SrAu2AgZn2 [P-3m1], (10-10) surface, 15.4 Å film | GGA-PBEsol | surface energy γ 1.12 J m⁻²
BaSn<sub>5</sub>Te<sub>6</sub> [C2/m], neutral tellurium vacancy defect (site 2 of 2), 36-atom supercell, elemental reference states | HSE (remark: doubtful: it includes the strain energy of another functional's geometry) | defect formation enthalpy ΔH<sub>f</sub> 1.91 eV
Cr<sub>4</sub>TiSe<sub>8</sub> [P-3m1], bismuth substitutional on selenium (4-fold site), 1 out of 16 | HSE | ΔE<sub>sub</sub> 1.85 eV
Mo<sub>4</sub>As<sub>5</sub>P [Cm] | DFT-LDA | calculated band-gap energy 0.00 eV
Be2Zn2TeS3 [Cm] | GW (G₀W₀@r2SCAN) | calculated band-gap energy 3.40 eV
YZrZn2 [P4/mmm], (110) surface, 4.8 Å film | r²SCAN | calculated band-gap energy 0.00 eV
LaScPd<sub>2</sub>Ga<sub>2</sub> (10-10) [P-3m1], 3.8 Å thin film | r²SCAN | surface energy γ 1.53 J m⁻²
FeNi<sub>2</sub> [P-3m1], lithium substitutional on nickel, 1 out of 18 | r²SCAN | density of states N(E) averaged over approximately E<sub>F</sub> ± 0.4 eV 0.831 states/eV per atom | near-E<sub>F</sub> spin polarization -66.56 % | total spin moment m<sub>s</sub> of the cell 37.39 μ_B | largest atomic spin magnetic moment 2.941 μ_B